First-principles data

Compound  Symmetry  Functional  Result
TiNi$_{5}$  F-43m  LDA (VWN)  electronic DOS in a window of about ±0.2 eV centered on the Fermi energy 1.029 states/eV per atom
RhNiAuZn  F-43m  PBE  electronic DOS in a window of about ±0.2 eV centered on the Fermi energy 1.031 states/eV per atom; average Fermi velocity 1.851 10⁵ m/s; spin polarisation of the electronic states near the Fermi level -62.97 %; largest single-site spin moment (m$_{max}$) 0.500 μB